First-principles data

Ca₂Ir₅InB₂ [P4/mbm, No. 127] by r2SCAN => Im ε_inter at ħω = 0.5 eV 40, Im ε_inter at ħω = 0.75 eV 19, Im ε_inter at ħω = 1 eV 21, Im ε_inter at ħω = 1.25 eV 17, Im ε_inter at ħω = 1.5 eV 13, Im ε_inter at ħω = 2 eV 17
La2Pd4PtSn3 [P-4m2] by r2SCAN => Im ε_inter at ħω = 0.5 eV 62, Im ε_inter at ħω = 0.75 eV 46, Im ε_inter at ħω = 1 eV 28, Im ε_inter at ħω = 1.25 eV 19, Im ε_inter at ħω = 1.5 eV 16, Im ε_inter at ħω = 2 eV 13
La₂Au₃Si₃ [Pmmn, No. 59] by r2SCAN => Im ε_inter at ħω = 0.5 eV 47, Im ε_inter at ħω = 0.75 eV 30, Im ε_inter at ħω = 1 eV 27, Im ε_inter at ħω = 1.25 eV 21, Im ε_inter at ħω = 1.5 eV 17, Im ε_inter at ħω = 2 eV 18
Mn₂MoAl [P4/mmm, No. 123] by r2SCAN => Im ε_inter at ħω = 3 eV 22, Im ε_inter at ħω = 5 eV 10
PdAg6Au5 [C2/m] by r2SCAN => Im ε_inter at ħω = 0.5 eV 56, Im ε_inter at ħω = 0.75 eV 14, Im ε_inter at ħω = 1 eV 5.2, Im ε_inter at ħω = 1.25 eV 3.4, Im ε_inter at ħω = 1.5 eV 3.4, Im ε_inter at ħω = 2 eV 5.9
Sr₂AlSi [P2₁/m, No. 11] by r2SCAN => Im ε_inter at ħω = 3 eV 11, Im ε_inter at ħω = 5 eV 5.9
Ca₂ScZrBi₄ [P2/m, No. 10] by r2SCAN+rVV10 => Im ε_inter at ħω = 0.5 eV 15, Im ε_inter at ħω = 0.75 eV 17, Im ε_inter at ħω = 1 eV 22, Im ε_inter at ħω = 1.25 eV 19, Im ε_inter at ħω = 1.5 eV 16, Im ε_inter at ħω = 2 eV 8.9
Y₄CuGa₁₂ [Im-3m, No. 229] by r2SCAN => Im ε_inter at ħω = 3 eV 14, Im ε_inter at ħω = 5 eV 7.0